Calculated properties

zirconium chloride (ZrCl<sub>3</sub>) [P6<sub>3</sub>/mcm, no. 193] | revPBE+D3 | spin moment per Zr atom: 0.00 μB